Computed values

Q: What does r2SCAN give for an O atom (bonded to 1 In and 3 Zn; 3.18 Å from the defect) at interstitial H (charge -1; as a hydroxyl; nearest metals Zn at 2.5 Å, Zn at 2.6 Å, Ga at 2.7 Å, In at 2.7 Å and In at 2.8 Å) in amorphous oxide with a metal composition of In:Ga:Zn = 5:1:6 (remark: such values missed their lab check; a learned potential made the glass; it may ionize in a larger cell; metals trap two of the electrons, and in HSE06 such forms are almost never as stable as charge +1; includes a lasting rearrangement of the glass)?
A: The nuclear quadrupole coupling constant C_Q of ¹⁷O is -3.01 MHz and the electric field gradient asymmetry parameter is 0.42.

Q: What does rev-vdW-DF2 give for AlH(CH3)2* ⟶ AlH(CH3)* + CH3* on Al/Rh-terminated RhAl(110) with a CH2CHCH2 areal density of 3.0 per nm² (in-plane cell area 1.01 nm²) (remark: the saddle has no imaginary mode on a rigid slab)?
A: The Al-C bond length in the transition state (breaking bond) is 3.19 Å, the q_ads(TS), net Bader charge is 0.23 e and the ZPE difference between transition state and initial state is -0.02 eV.